DFT results

Task: estimate the DFT-PBEsol result for a (0 0 1) slab of Zn<sub>2</sub>CuP<sub>2</sub>O<sub>8</sub> (space group No. 2) (18.4 Å film).
Answer: magnetic moment 0.08 μB per atom

Q: What does DFT-PBEsol give for neutral interstitial gallium in Ga<sub>12</sub>Mg (space group No. 204) (26-atom cell)?
A: The density of states within about 0.4 eV of the Fermi level is 0.364 states/eV per atom.

Task: estimate the DFT-HSE06 result for a (100)-oriented film of ZrYGe (about 8 Å thick (on the ordered crystal's own axes), with La for the outermost Y).
Answer: work function 3.10 eV

Q: What does DFT-r2SCAN give for a two-dimensional (2D) nanosheet of ReNb<sub>3</sub>Se<sub>8</sub> (space group No. 8) (1 layer)?
A: The largest spin moment on one atom is 0.644 μB.

Q: What does DFT-PBEsol give for Co<sub>3</sub>TbB<sub>2</sub> (space group No. 191)?
A: The lattice constant a is 4.929 Å and the lattice constant c is 2.971 Å.
Measurements on it find a = 5.05 Å (298 K).

Q: What does DFT-PBEsol give for PdIrNb<sub>2</sub>Si<sub>2</sub> (space group No. 26)?
A: The elastic Debye temperature is 456.9 K.

Task: estimate the HSE12 result for a (1 0 1) slab of ordered Mg<sub>0.8</sub>Zn<sub>0.2</sub>Y (space group No. 123) (10.8 Å film).
Answer: work function 3.20 eV

Task: estimate the DFT (LDA) result for BaMg2PtAu (space group I4mm).
Answer: density of states within about 0.4 eV of the Fermi level 0.404 states/eV per atom

Task: estimate the DFT-HSE06 result for vanadium at the molybdenum position (site 1 of 3) in SnMo<sub>3</sub>S<sub>7</sub>Te (space group No. 156) (1 in 9).
Answer: density of states within about 0.4 eV of the Fermi level 0.089 states/eV per atom

Task: estimate the DFT-r2SCAN result for a (11-20) slab of Zn<sub>2</sub>HgBeS<sub>4</sub> (space group No. 160) (9.4 Å film).
Answer: electron affinity 3.96 eV

Q: What does DFT-PBEsol give for the (110) surface of PtPS (space group P213) (8.2 Å film)?
A: The density of states within about 0.2 eV of the Fermi level is 0.320 states/eV per atom.

Q: What does rMS-RPBEl give for InCo<sub>4</sub>Se<sub>8</sub> (space group No. 216)?
A: The density of states within about 0.4 eV of the Fermi level is 0.473 states/eV per atom.

Task: estimate the DFT-r2SCAN result for a neutral vacant vanadium site (8-fold site) in IrMo<sub>5</sub>V<sub>6</sub> (space group No. 71) (24-atom cell, from the pure elements).
Answer: formation energy 3.83 eV

Q: What does DFT-PBEsol give for SnIn (space group No. 59)?
A: The density of states within about 0.4 eV of the Fermi level is 0.476 states/eV per atom.

Task: estimate the DFT-r2SCAN result for a (11-20) slab of Au<sub>2</sub>Ca<sub>2</sub>PSb (space group No. 156) (6.7 Å film).
Answer: electron affinity 3.24 eV

Q: What does HISS give for a neutral platinum antisite on the selenium site (site 3 of 4) in a sheet of PtHf<sub>2</sub>Se<sub>4</sub>Te<sub>2</sub> (27-atom cell) (remark: doubtful)?
A: The ionization energy is 5.47 eV.

Q: What does DFT-PBEsol give for tin at the tungsten position in barium tungstate (BaWO<sub>4</sub>) (space group No. 15) (1 in 4)?
A: The substitution energy is 7.86 eV.

Q: What does DFT-PBEsol give for a (11-20) slab of ordered Sr<sub>0.5</sub>Ca<sub>0.5</sub>F (space group No. 166) (12.3 Å film)?
A: The density of states within about 0.2 eV of the Fermi level is 0.306 states/eV per atom.

Q: What does DFT-HSE06 give for the (100) surface of RbLi2F3 (space group I4/mmm) (3.8 Å film)?
A: The ionization energy is 8.34 eV.

Task: estimate the DFT-r2SCAN result for a neutral vacant potassium site (next to 4 K and 6 Tl) in TlK (space group No. 64) (24-atom cell).
Answer: net spin moment of the cell 1 μB and largest spin moment on one atom 0.056 μB

Task: estimate the DFT-r2SCAN result for a (10-10) slab of Mo<sub>2</sub>TaN<sub>3</sub> (space group No. 162) (12.9 Å film).
Answer: work function 3.78 eV

Q: What does DFT-PBEsol give for a (1 1 0) slab of Sn<sub>3</sub>CdTe<sub>4</sub> (space group No. 123) (6.2 Å film) (remark: doubtful)?
A: The density of states within about 0.2 eV of the Fermi level is 0.182 states/eV per atom.

Task: estimate the DFT-r2SCAN result for Al<sub>4</sub>YMg (space group No. 164).
Answer: density of states within about 0.4 eV of the Fermi level 0.426 states/eV per atom

Task: estimate the DFT-PBEsol result for neutral interstitial bismuth in Bi<sub>9</sub>La<sub>2</sub>Ca (space group No. 123) (24-atom cell, from the pure elements).
Answer: formation energy 2.03 eV

Task: estimate the DFT-HSE06 result for a (10-10) slab of AlCo<sub>3</sub>Zr<sub>2</sub> (space group No. 194) (4.4 Å film).
Answer: calculated band gap 0.00 eV

Task: estimate the DFT-r2SCAN result for Al<sub>6</sub>Ni<sub>3</sub>PtCo<sub>2</sub> (space group No. 10).
Answer: shortest distance between two atoms 2.434 Å

Task: estimate the DFT (LDA) result for monoclinic CaCl4Mn (space group P2/m, #10).
Answer: largest spin moment on one atom 4.790 μB

Task: estimate the DFT-r2SCAN result for W<sub>2</sub>TiZr<sub>3</sub>Si<sub>4</sub> (space group No. 38).
Answer: volume 16.5 Å³ per atom

Task: estimate the rev-vdW-DF2 result for a two-dimensional (2D) nanosheet of Nb<sub>3</sub>Te<sub>2</sub> (space group No. 139) (2 layers).
Answer: density of states within about 0.2 eV of the Fermi level 0.499 states/eV per atom

Task: estimate the DFT-r2SCAN result for a (1 1 0) slab of CuPtCo (space group No. 99) (3.8 Å film).
Answer: work function 5.02 eV

Q: What does vdW-DF-C09 give for bismuth at the tellurium position in manganese telluride (MnTe) (space group No. 119) (1 in 16) (remark: doubtful: it includes the strain energy of another functional's geometry)?
A: The substitution energy is 2.10 eV.

Task: estimate the DFT-HSE06 result for Zn substituting for Ga in CaRh3Ga2 (space group P6/mmm) (1 in 12).
Answer: substitution energy 1.15 eV